First-principles data

[PBEsol] Pd2NiGe4 [R-3m], (11-20) surface, 7.7 Å thick layer: E_vac − EF = 4.7 eV
[PBEsol] Sc2PdZn6 [C2/m], (100) surface, 9.0 Å thick layer: E_vac − EF = 3.7 eV
[HSE06] Hf2TiSe2Te4, neutral antisite titanium on the tellurium sublattice (next to 3 Hf) in a sheet, 27-atom supercell (remark: doubtful): E_vac − EF = 4.3 eV
[PBEsol] RuIrPd [P3m1], (11-20) surface, 5.4 Å thick layer: E_vac − EF = 4.9 eV
[v2-sregTM] Pt4NiGa [Cmmm], (010) surface, 11.1 Å film: E_vac − EF = 5.5 eV
[PBEsol] Ru2IrSi3 [P4/mmm], (110) surface, 10.4 Å thick layer: E_vac − EF = 4.9 eV
[r²SCAN] NiAgCu2 [I4/mmm], (100) surface, 9.3 Å thick layer: E_vac − EF = 4.6 eV
[PBEsol] ordered Ta0.5Nb0.5W3 [Imm2], (010) surface, 9.0 Å thick layer: E_vac − EF = 4.8 eV
[PBEsol] Y2RhNiAl, (100) slab, ca. 8 Å thick, in the ordered crystal's own setting, outermost Al sites occupied by Zn: E_vac − EF = 3.5 eV
[rMS-RPBEl] PdNi4 [C2/m], (100) surface, 7.2 Å thick layer: E_vac − EF = 4.4 eV
[r²SCAN] LaYRuPd [F-43m], (110) surface, 9.9 Å thick layer: E_vac − EF = 3.2 eV
[PBEsol] Mg3La4Y [P4/mmm], (110) surface, 8.2 Å thick layer: E_vac − EF = 3.2 eV